| crystal | space group | case | method | valence band maximum below the vacuum level [eV] |
|---|---|---|---|---|
| Rb2InAsTe | Pbcm | (110) surface | r²SCAN+rVV10 | 2.60 |
| GaAl2N3 (gallium aluminum nitride) | I-4m2, no. 119 | (100)-oriented surface | r²SCAN | 5.74 |
| CaScGaO4 | Pnma | (001) surface | r²SCAN | 6.20 |
| Al2O3 (aluminum oxide) | R-3, no. 148 | (21-31)-oriented surface | r²SCAN | 6.23 |
| ZrSr2SiO6(311) slab | Fm-3m, no. 225 | - | r²SCAN | 5.40 |
| orthorhombic NbBiO4(010) slab | - | - | r²SCAN | 5.57 |
| AlCuCa2O3S(102) slab | P4/nmm, no. 129 | - | r²SCAN | 3.17 |
| TiSn2O6 (titanium tin oxide) | Pbcn, no. 60 | (311)-oriented surface | r²SCAN | 7.07 |
| AlOI | Pca21 | (010) surface | r²SCAN+rVV10 | 5.64 |
| GeAs(001) slab | C2/c, no. 15 | - | r²SCAN | 5.33 |
| Sn2KI4Br(110) slab | Cmcm, no. 63 | - | r²SCAN | 5.66 |
| BiScSiO5 | P21/c | (101) surface | r²SCAN | 6.63 |
| Hg3Zn3Se4S2 | P-421m | (001) surface | r²SCAN+rVV10 | 5.35 |
| Ge5S6(110) slab | F-43m, no. 216 | - | r²SCAN | 5.90 |
| KTi2Si4O12 | C2/m | (001) surface | r²SCAN | 1.32 |
| AcTaO4 (actinium tantalum oxide) | Pnma, no. 62 | (001)-oriented surface | r²SCAN+rVV10 | 6.72 |
| Zr3O3N2(1-10) slab | P-1, no. 2 | - | r²SCAN | 5.56 |
| rock-salt LaN(100) slab | - | - | r²SCAN | 2.98 |
| BePdI4 (beryllium palladium iodide) | Ibam, no. 72 | (110)-oriented surface | r²SCAN | 6.21 |
| Ba2Ta2O7 (barium tantalum oxide) | Immm, no. 71 | (001)-oriented surface | r²SCAN | 4.66 |
| Bi2LaO4Cl(001) slab | P4/mmm, no. 123 | - | r²SCAN | 7.01 |
| Lu4In2Se7 (lutetium indium selenide) | P21/m, no. 11 | (001)-oriented surface | r²SCAN+rVV10 | 5.54 |
| Cs2CrO4 (cesium chromium oxide) | Cmc21, no. 36 | (130)-oriented surface, no spin | r²SCAN | 5.97 |
| NaAlSnP2 (sodium aluminum tin phosphide) | Pnma, no. 62 | (001)-oriented surface | r²SCAN+rVV10 | 2.43 |
| CaBaLiKH6(100) slab | F-43m, no. 216 | - | r²SCAN | 4.51 |
| V3O6(AsO4) | P-4m2 | (001) surface | r²SCAN+rVV10 | 8.01 |
| W2La5SrO12Cl5(100) slab | P-1, no. 2 | - | r²SCAN+rVV10 | 6.84 |
| Ga3In2Sb3As2(100) slab | Imm2, no. 44 | - | r²SCAN+rVV10 | 4.91 |
| SrBaSiO4(001) slab | Pnma, no. 62 | - | r²SCAN | 4.48 |
| TaTi2ScZn2O10(102) slab | Pbcm, no. 57 | - | r²SCAN | 6.85 |
| Fe2O13N4(11-1) slab | C2/c, no. 15 | - | r²SCAN+U+rVV10 | 8.07 |
| Al3O5H(100) slab | C2, no. 5 | - | r²SCAN | 6.03 |